chrysoberyl (beryllium aluminate), at 600 K by r2SCAN → lattice thermal conductivity (k<sub>L</sub>) 12 W/(m·K), k<sub>L</sub> (no isotope scattering) 13 W/(m·K), κ<sub>lat</sub> (grain size 100 nm) 10 W/(m·K), lattice thermal diffusivity (D<sub>lat</sub>) 2.8 mm²/s, ρc_v 4.39 MJ/(m³ K), anharmonic phonon line width in % of frequency (heat-capacity-weighted average) 1.6
CsAs3O8 (C2/c) by r2SCAN → average on-site force constant of Cs 25 N/m, average on-site force constant of As 640 N/m, average on-site force constant of O 283 N/m
Ag<sub>4</sub>P<sub>2</sub>S<sub>7</sub> (C2/c) by r2SCAN → axial strain ε<sub>a</sub> (%) at a volume strain of 1% 0.23, axial strain ε<sub>b</sub> (%) at a volume strain of 1% 0.35, percent c-axis strain at 1% volumetric strain 0.29
Ca<sub>2</sub>ZnSnO<sub>5</sub> (Cmc2<sub>1</sub>) by r2SCAN → largest phonon frequency in the Brillouin zone 695 1/cm, highest longitudinal-optic mode frequency at the Brillouin zone centre 694 1/cm, DOS-weighted average phonon frequency ω<sub>av</sub> 323 1/cm, Debye temperature from the mean phonon frequency 620 K, largest phonon band gap 0 1/cm, zero-point energy (ZPE) 60.1 meV/atom
Bi<sub>2</sub>Te<sub>2</sub>S (R3m), at 300 K by r2SCAN+rVV10 → 50% thermal conductivity accumulation frequency 27 1/cm, 90% thermal conductivity accumulation frequency 77 1/cm
InAlO<sub>3</sub> (P6<sub>3</sub>/mmc) by r2SCAN → hole Fröhlich polaron binding energy 254 meV, Fröhlich binding energy for electrons 100 meV
MgCd<sub>3</sub>Te<sub>4</sub> (Amm2) by r2SCAN+rVV10 → E above hull 2 meV/atom, cohesive energy 2.62 eV/atom, crystallographic density D<sub>x</sub> 5.28 g/cc, spin-orbit-corrected formation energy per atom -0.635 eV/atom
BaSr2CaSe4 (P2/m) by r2SCAN+rVV10 → vibrational Helmholtz free energy at 50 K 21 meV/atom, vibrational Helmholtz free energy at 100 K 16 meV/atom, vibrational Helmholtz free energy at 200 K -9 meV/atom, vibrational Helmholtz free energy at 298 K -46 meV/atom, vibrational Helmholtz free energy at 600 K -203 meV/atom, vibrational Helmholtz free energy at 1000 K -470 meV/atom